compound  case  method  result
product complex of the gas-phase protolysis Nb((CH3)3CN)(N(CH3)2)3 + CH3OH → Nb((CH3)3CN)(N(CH3)2)2(CH3O) + HN(CH3)2  singlet spin state  ωB97X-D3(BJ)  Nb-N distance (bond that the reaction breaks) 2.42 Å; Nb-N Mayer bond order (bond that the reaction breaks) 0.31; H-O distance (bond that the reaction breaks) 2.54 Å; H-O Mayer bond order (bond that the reaction breaks) 0.00; Nb-O distance (bond that the reaction forms) 1.98 Å; Nb-O Mayer bond order (bond that the reaction forms) 0.79
gas-phase ligand exchange Nb((CH3)3CN)(N(CH3)2)3 + BCl3 → Nb((CH3)3CN)(N(CH3)2)2Cl + BCl2N(CH3)2  -  ωB97X-D3(BJ)  Nb-N distance (reacting bond in the first reactant) 2.00 Å; Nb-N Mayer bond order (reacting bond in the first reactant) 0.85; Hirshfeld charge on the Nb in the first reactant 0.78 e; B-Cl distance (reacting bond in the second reactant) 1.74 Å; B-Cl Mayer bond order (reacting bond in the second reactant) 1.33; Hirshfeld charge on the B in the second reactant 0.16 e